First-principles data

N vacancy near the interface of SiO2 on Si3N4 (model 2), 4.9 Å into the amorphous Si3N4 from interface 2, at a site bonded to 3 Si
functional: TASK
remark: one site in one model; shallow levels aren't counted; its rebonding leaves an atom further out short of a bond
preferred charge state for a Fermi level at the valence band top of amorphous Si3N4: 3 e
stable charge state at the CBM of amorphous Si3N4: -3 e

hydrogen interstitial close to the amorphous Al2O3/amorphous Si3N4 interface, 4.0 Å into the amorphous Si3N4 from interface 2, bonded to 1 N at charge +1, bonded to 1 N at charge -1
functional: HISS
remark: one site in one model; shallow levels aren't counted; the H stays a proton, with its electrons on the stack's own atoms
preferred charge state for a Fermi level at the valence band top of amorphous Si3N4: 1 e
stable charge state at the CBM of amorphous Si3N4: -1 e